Simulation summary

- ZnCd3Se2STe (Pm): DFT (PBE) (remark: doubtful) direction-averaged hole mass mh (harmonic mean) 0.529 m_0
- Zr3SnSi4S2O14 (Pm): SCAN (remark: doubtful) direction-averaged hole mass mh (harmonic mean) 1.533 m_0
- MgCd2HgSe4 (Cm): AM05 direction-averaged hole mass mh (harmonic mean) 0.201 m_0
- SnGe2SiO8 (Pmmm): DFT (PBE) direction-averaged hole mass mh (harmonic mean) 1.547 m_0, maximum phonon frequency at Γ (simulation cell) 852.7 cm^-1
- Sn3Ge5S4Se4 (Pm), sheet, 2 layers: r2SCAN+rVV10 direction-averaged hole mass mh (harmonic mean) 0.442 m_0
- RbBa2PCl2 (P-6m2): r2SCAN meta-GGA direction-averaged hole mass mh (harmonic mean) 3.869 m_0
- alpha-PtO2 (P-3m1), sheet, 2 layers: r2SCAN+D3(BJ) direction-averaged hole mass mh (harmonic mean) 2.163 m_0
- Al2PAs (R3m): PBE+D3(BJ) direction-averaged hole mass mh (harmonic mean) 0.284 m_0, polycrystalline shear modulus in the Voigt-Reuss-Hill approximation 44.91 GPa, E_Hill 113.4 GPa, elastic constant C11 148.4 GPa, elastic constant C12 49.90 GPa
- Sc4AlGaN6 (Cmmm): WC (remark: doubtful: the gap is so narrow that the bands may be inverted) direction-averaged hole mass mh (harmonic mean) 0.335 m_0
- Si3As3N (P63/m): revTPSS direction-averaged hole mass mh (harmonic mean) 0.336 m_0
- LaYTaNbO8 (C2): DFT (PBEsol) direction-averaged hole mass mh (harmonic mean) 1.832 m_0, E_mix (ref. LaYNb2O8 and LaYTa2O8, both C2) 0.335 meV/atom
- Ga2TeSe (R3m), sheet, 3-layer: revPBE+D3(BJ) direction-averaged hole mass mh (harmonic mean) 1.226 m_0
- B6N3As2P (P31m): GFN1-xTB (tight binding) direction-averaged hole mass mh (harmonic mean) 0.314 m_0, polycrystalline shear modulus in the Voigt-Reuss-Hill approximation 139.8 GPa, E_Hill 345.7 GPa, maximum phonon frequency at Γ (simulation cell) 937.7 cm^-1, E_mix (ref. B2NP and B2NAs, both P3m1) 11.24 meV/atom, Voigt-Reuss-Hill Poisson ratio ν_VRH 0.236
- Sc2InAlGaN5 (Cm): DFT (PBE) direction-averaged hole mass mh (harmonic mean) 0.496 m_0, E_mix (ref. Sc2InAl2N5 and Sc2InGa2N5, both Cm) -1.718 meV/atom
- Al8AsPSb6 (Amm2): mBJ (remark: doubtful) direction-averaged hole mass mh (harmonic mean) 0.383 m_0
- MgZn4CdO6 (P3m1): DFT (PBE) direction-averaged hole mass mh (harmonic mean) 0.515 m_0, E_mix (ref. MgZn5O6 and MgCd5O6, both P3m1) 18.23 meV/atom
- Sn2SiGeO8 (Pmmm): DFT-LDA direction-averaged hole mass mh (harmonic mean) 1.667 m_0
- HfZrTiGeO8 (I-4): r2SCAN meta-GGA direction-averaged hole mass mh (harmonic mean) 2.150 m_0, polycrystalline shear modulus in the Voigt-Reuss-Hill approximation 56.45 GPa, E_Hill 156.3 GPa, elastic constant C11 410.0 GPa, elastic constant C12 191.3 GPa, elastic constant C13 130.9 GPa
- In4Te2SeS (Pm): PBE+D3(BJ) direction-averaged hole mass mh (harmonic mean) 0.190 m_0
- GaAl4P5 (Imm2): PBE+D3(BJ) direction-averaged hole mass mh (harmonic mean) 0.321 m_0
- Sr2ZrSnO6 (P4/mbm): SCAN (remark: doubtful) direction-averaged hole mass mh (harmonic mean) 2.288 m_0
- GeSnSi2O8 (P3): PBE+D3 (remark: doubtful) direction-averaged hole mass mh (harmonic mean) 2.352 m_0
- HfZrO4 (P21/c): LAK direction-averaged hole mass mh (harmonic mean) 1.982 m_0
- Na3LiO2 (Pn-3m): DFT (PBE) (remark: doubtful) direction-averaged hole mass mh (harmonic mean) 1.503 m_0
- SnSb2Te4 (R-3m), sheet, 2 layers: TPSS direction-averaged hole mass mh (harmonic mean) 0.940 m_0
- LiZnPTe4 (I-4): rev-vdW-DF2 (remark: doubtful: the gap is so narrow that the bands may be inverted) direction-averaged hole mass mh (harmonic mean) 0.458 m_0
- MoO3-II (P21/m), sheet, 1 layer: SCAN direction-averaged hole mass mh (harmonic mean) 1.172 m_0
- InGa2P2As (Cm): DFT (PBEsol) direction-averaged hole mass mh (harmonic mean) 0.136 m_0, polycrystalline shear modulus in the Voigt-Reuss-Hill approximation 41.81 GPa, E_Hill 105.3 GPa, Voigt-Reuss-Hill Poisson ratio ν_VRH 0.260, empirically estimated Vickers hardness 6.313 GPa
- Ga4Te5S (P1): DFT-LDA direction-averaged hole mass mh (harmonic mean) 0.624 m_0
- Ba2SrCaTi4O12 (I4/mmm): DFT (PBEsol) (remark: doubtful) direction-averaged hole mass mh (harmonic mean) 1.112 m_0
- Sn2SSe3 (Pc): r2SCAN+D3(BJ) direction-averaged hole mass mh (harmonic mean) 1.312 m_0
- Sn3SiGe2O12 (P2): DFT (PBE) (remark: doubtful) direction-averaged hole mass mh (harmonic mean) 7.274 m_0